Computed values

Si(100)-(2×1), with one H on each dimer atom, etch step (*Si)2(*SiH)SiF + HF(g) + H2O(g) → (*Si)2SiF2 + *SiH2 + H2O(g) (HF breaking the Si-Si dimer bond, with H2O as the proton's relay; biaxially strained by +2%), 1.23 nm² cell / HSE06-D3(BJ)//r2SCAN+rVV10 (remark: not checked against measurements) / co-adsorption energy of the two reactant molecules (negative if bound): -0.73 eV / ΔE_rxn with reactants and products at infinite separation: -1.44 eV / final-state energy relative to the separated reactants (products still adsorbed): -1.64 eV / E_des of the gaseous product: 0.20 eV
isolated neutral Pd–Hg atom pair, lowest electronic state found, relative to the separate atoms / scalar-relativistic Hartree-Fock (remark: not checked against measurements) / interaction energy at a separation of 1.5 Å: 38.45 eV / interaction energy at a separation of 1.6 Å: 25.31 eV / interaction energy at a separation of 1.8 Å: 10.54 eV / interaction energy at a separation of 2 Å: 4.137 eV / interaction energy at a separation of 2.2 Å: 1.462 eV / interaction energy at a separation of 2.4 Å: 0.412 eV
atomistic model 3 of SiO2 on the (001) surface of silicon, Si atom (bonded to 1 H at 1.50 Å and 4 O at 1.68 to 1.76 Å; bonded to the added H; 3.2 Å into the amorphous SiO2 from the interface) at interstitial H (charge -1; 4.5 Å into the amorphous SiO2 from the interface) in a stack / HSE06 ΔSCF (remark: atoms' shifts narrowly missed their lab check; one small model of the interface; the frozen core made Si's shifts 12% too large in test molecules; includes this model's interface dipole) / ΔE_B(Si 2p) referenced to the mean E_B inside the Si without the defect: 1.70 eV
low-density amorphous InGaZnO4 (4.75 g/cm³), Ga atom (bonded to 4 O at 1.82 to 1.97 Å), defect-free, quenched sample 1 / LAK on r2SCAN geometries (remark: such values missed their lab check; a learned potential made the glass) / ⁷¹Ga C_Q: 19.2 MHz
hydroxylated monoclinic HfO2(-111) surface bearing 2.3 terminal OH/nm² and 2.3 bridging OH/nm², after 1.5 OH/nm² were substituted by Br, reaction OH(surface) + 1/2 Br2(g) → Br(surface) + 1/2 O2(g) + 1/2 H2(g), 1.31 nm² cell / rev-vdW-DF2//r2SCAN+rVV10 (remark: not checked against measurements) / average reaction energy from zero to this coverage: 1.44 eV
the gas-phase ion-pair formation e⁻ + SiCl2(NCMe) → SiCl2⁻ + MeCN⁺ + e⁻, NCMe: acetonitrile / PBE0-D3(BJ)//ωB97X-D3(BJ) (remark: not checked against measurements) / thermochemical threshold E_th(0 K): 11.00 eV
gaseous CrOBr⁻, anion of: bromooxochromium / ωB97M-V//ωB97X-D3(BJ) / multiplicity of the most stable spin state: 5
Co_2/SiO2(101) (α-cristobalite, 4.9 Si-CH3 nm⁻²), lowest form found, unreacted with the surface / PBEsol (remark: the same calculation in r2SCAN+rVV10 missed its lab check; rests on an intact structure that is metastable against reacting with the surface; a cluster changed between flat and heaped in this method) / per-atom dissociation energy of the supported cluster into isolated adatoms: 1.52 eV / single-atom removal energy, referenced to an isolated adatom on the surface: 3.05 eV / formation energy per metal atom (reference: bulk metal): 3.84 eV / per-atom atomisation energy of the adsorbed cluster into gas-phase atoms, leaving the clean slab: 1.98 eV
β-Si3N4(0001) with 6.0 Si-H and 6.0 NH per nm², band of the Si-H stretch of SiH bonded to three N (9 modes per cell), 1.5 nm² cell / rev-vdW-DF2 (remark: such values missed their lab check in r2SCAN+rVV10) / intensity-weighted band center in the harmonic approximation: 2152 cm-1
Fe adatom on a free-standing 1T-ZrS2 monolayer containing a single top-layer S vacancy / rev-vdW-DF2 on r2SCAN+rVV10 geometries (remark: the same calculation in r2SCAN+rVV10 missed its lab check) / binding energy at the most stable site, relative to the free atom (positive = bound): 4.27 eV / energy of the transition state for crossing the sheet, with the free atom as zero: -2.28 eV / energy at the global minimum site vs. adatom on the pristine sheet: -0.04 eV / energy relative to an adatom on the pristine sheet at the transition state for passing through: 1.95 eV
nickel monoaluminide in Pm-3m, cleavage along the (111) plane, with a stepped cut in a cell of 4.05 × 7.01 Å / PBEsol on rescaled r2SCAN geometries (remark: not checked against measurements) / Griffith work of fracture after relaxation (both fracture surfaces together, lowest-energy structure identified by r2SCAN): 4.33 J m-2
loss of CO⁺ from gaseous Pt(C2H4)(CO)2⁺ to leave neutral Pt(C2H4)(CO) / ωB97M-V//ωB97X-D3(BJ) (remark: not checked against measurements) / fragmentation energy at 0 K: 7.25 eV
amorphous oxide with a metal composition of In:Ga:Zn = 4:2:3, In atom (bonded to 5 O; 3.74 Å from the defect) at interstitial H (charge -1; as H on metal; nearest metals In at 1.7 Å, In at 2.4 Å, In at 3.1 Å, Zn at 3.3 Å and Zn at 3.6 Å) / LAK on r2SCAN geometries (remark: such values missed their lab check, which had only other elements; a learned potential made the glass; usually not the lowest form at this charge) / nuclear quadrupole interaction constant C_Q(¹¹⁵In): 107 MHz
amorphous oxide with a metal composition of In:Ga:Zn = 2:1:2, In atom (neighbours O at 2.09, 2.14, 2.17, 2.18, 2.29 and 2.29 Å; nearest metal Ga at 3.10 Å; 4.94 Å from the defect) at an O vacancy (charge +1; the missing O was bonded to 1 In, 1 Ga and 1 Zn; nearest metals Ga at 1.9 Å, Zn at 2.1 Å, Zn at 2.6 Å, In at 3.0 Å and Ga at 3.7 Å) / LAK on r2SCAN geometries (remark: not checked against measurements; a learned potential made the glass; the isotropic part lacks core polarization; this form is never the stable one in HSE06) / isotropic ¹¹⁵In HFCC: 69.7 MHz / ¹¹⁵In HFCC (smallest-magnitude principal component): 66.2 MHz / middle eigenvalue of the In-115 hyperfine matrix (ordered by magnitude): 66.5 MHz / ¹¹⁵In hyperfine coupling tensor principal component (largest in magnitude): 76.2 MHz
an isolated pair of neutral Ge and Br atoms, lowest electronic state found, spin-unrestricted / scalar-relativistic r2SCAN / number of unpaired electrons (n_α − n_β) at r = 0.6 Å: 3 / number of unpaired electrons (n_α − n_β) at r = 0.7 Å: 1 / number of unpaired electrons (n_α − n_β) at r = 0.8 Å: 1 / number of unpaired electrons (n_α − n_β) at r = 0.9 Å: 1 / number of unpaired electrons (n_α − n_β) at r = 1 Å: 1 / number of unpaired electrons (n_α − n_β) at r = 1.1 Å: 1
gas-phase reaction GaMe3(SMe2) → GaMe3 + Me2S / ωB97M-V//PBE0-D3(BJ) (remark: this method missed its lab check) / bond dissociation enthalpy, ΔH_298: 53.6 kJ/mol / Gibbs free energy change of the reaction at 298 K and 1 bar: 8 kJ/mol / Gibbs free energy change of the reaction at 500 K and 1 bar: -23 kJ/mol / Gibbs free energy change of the reaction at 700 K and 1 bar: -52 kJ/mol
amorphous Si2N2O with 1.7 NH2, 3.4 OH and 3.4 NH per nm², bis(ethylcyclopentadienyl)ruthenium adsorbed, 1.18 nm² cell, gas at 10 Pa / transition-state theory on optB88-vdW//r2SCAN+rVV10 (remark: not checked against measurements; one patch of a glass that a learned potential made; the slab has a lower form) / log10 of the equilibrium fractional coverage of the molecular (non-dissociated) precursor state at 250 °C, ignoring its reactions: -3.5
amorphous In-Ga-Zn oxide (In:Ga:Zn = 5:1:6), Zn atom (bonded to 4 O; to 5 O without the defect; 2.61 Å from the defect) at an O vacancy (charge +2; the missing O was bonded to 2 In and 2 Zn; nearest metals In at 2.5 Å, Zn at 2.6 Å, Zn at 2.6 Å, Zn at 2.6 Å and In at 2.7 Å) / r2SCAN (remark: such values missed their lab check; a learned potential made the glass) / nuclear quadrupole coupling constant C_Q of ⁶⁷Zn: 34.3 MHz / quadrupolar asymmetry parameter η_Q: 0.45
gaseous CoBr(CO)2, name: bromodicarbonylcobalt / ωB97M-V//ωB97X-D3(BJ) (remark: spin-contaminated) / Co 3d character of the excess-electron orbital in the relaxed anion: 89 % / Co 4s character of the excess-electron orbital in the relaxed anion: 9 % / excess-electron orbital RMS radius (optimised anion): 0.9 Å
rutile GeO2 in P42/mnm, N on O's site next to a vacancy of O, charge +2, spin 1/2, about C2v symmetry, nucleus: O with 3 Ge at 1.87 to 1.93 Å, 2.77 Å from the atom with the most spin, mean of 4 alike / DD-PBE0 on HSE06 geometries / ¹⁷O Fermi contact term: -0.65 MHz / ¹⁷O axial hyperfine parameter b with A∥ = a + 2b: -1.73 MHz / ¹⁷O quadrupolar coupling constant C_Q: 7.61 MHz / Voronoi atomic spin population ρ: 0.007 electrons
SiF2I(ads) → SiF2(ads) + I(ads) on Si-terminated C54-phase TiSi2(111) / harmonic transition-state theory on optB88-vdW//rev-vdW-DF2 (remark: the same calculation in rev-vdW-DF2 missed its lab check on barriers) / log10(k_1/s⁻¹), forward step, T = 200 °C: 11.3 / log10(k_1/s⁻¹), forward step, T = 300 °C: 11.5 / log10(k_1/s⁻¹), forward step, T = 400 °C: 11.6 / log10(k_rev/s⁻¹) at 300 °C, per site at unit coverages: 10.6
H_i in a-Ga-Zn-O (Ga:Zn = 1:2), charge +1, as a hydroxyl whose O is bonded to Ga at 1.88 Å, Zn at 1.96 Å, with the next O 1.67 Å from H / r2SCAN (remark: a learned potential made the glass; this method's wavenumbers just missed their lab check) / O-H stretching vibration wavenumber without anharmonic correction: 3147 cm-1 / interatomic distance of the O–H bond: 0.992 Å / QTAIM charge of H: 0.62 e
bare tungsten(110), reaction Mo(NtBu)2(NMe2)2 → Mo(NtBu)2(NMe2)* + NMe2* (Mo(NtBu)2(NMe2)2 = bis(tert-butylimido)bis(dimethylamido)molybdenum), 1.48 nm² cell / rev-vdW-DF2//r2SCAN+rVV10 (remark: r2SCAN+rVV10 missed its lab check on barriers; a higher saddle may lie on the way; the saddle may be that of another motion) / activation energy E_a referenced to the adsorbed state: 0.08 eV / ΔE_TS (vs. separated reactants): -4.75 eV
diamond (carbon), F_{C} center, charge -1, 2 unpaired electrons, no free-carrier scattering, 1e20 defects/cm³ / HSE06 (partly with r2SCAN force constants) + T-matrix and Boltzmann transport (remark: the same calculation in r2SCAN missed its lab check on dopants that give free carriers; leaves out scattering by the defect's spin or reorientation; from a small supercell, whose images affect the defect strongly) / mean inverse phonon lifetime at 4 THz from the defect mass difference alone: 0.014 ns⁻¹ / mean inverse phonon lifetime at 6 THz from the defect mass difference alone: 0.078 ns⁻¹ / mean inverse phonon lifetime at 8 THz from the defect mass difference alone: 0.28 ns⁻¹ / mean inverse phonon lifetime at 12 THz from the defect mass difference alone: 2.2 ns⁻¹ / mean inverse phonon lifetime at 16 THz from the defect mass difference alone: 15 ns⁻¹ / mean inverse phonon lifetime at 24 THz from the defect mass difference alone: 25 ns⁻¹